DFT results

[HSE06 hybrid DFT] 4H-SiC (P63mc), B on C's site next to Cl on C's site, 4H polytype, charge -1, spin 1/2, on the hexagonal site of C and the quasi-cubic site of C, about C1 symmetry, nucleus: Si with 4 C at 1.89 to 1.90 Å and 1 Si at 2.64 Å, 2.64 Å from the atom with the most spin (remark: the isotropic part lacks core polarization): isotropic ²⁹Si hyperfine coupling a = -12.8 MHz, axial ²⁹Si hyperfine coupling b (A∥ = a + 2b) = -1.39 MHz